* Si0.5Ge0.5(100)-(2×1) with one H on each dimer atom, then H replaced by F at 6.5 per nm², recoil ejection of F from the surface, 1.22 nm² slab at 0 K, outermost F launched along the outward normal, 1 bond to substrate Si: r2SCAN molecular dynamics (remark: not checked against measurements) estimated outward kinetic energy of the ejected F3Si after a recoil of 4.939 eV 0.13 eV, estimated outward kinetic energy of the ejected F3Si after a recoil of 5.352 eV 0.29 eV, estimated outward kinetic energy of the ejected F3Si after a recoil of 6.285 eV 0.57 eV, estimated outward kinetic energy of the ejected F3Si after a recoil of 7.786 eV 0.92 eV, estimated outward kinetic energy of the ejected F3Si after a recoil of 8.666 eV 0.99 eV, outward E_kin of F after escape (estimate for 9.646 eV recoil) 0.62 eV